Simulation summary

rev-vdW-DF2 run on elementary step MoOCl4* → MoOCl3* + Cl* on H-covered Mo(321) with 10.8 preadsorbed H atoms per nm², 1.11 nm² cell (remark: this method missed its lab check on clean surfaces' barriers; any barrier to entering the layer is left out) finished: energy of the transition state relative to the gas-phase reactant = -5.18 eV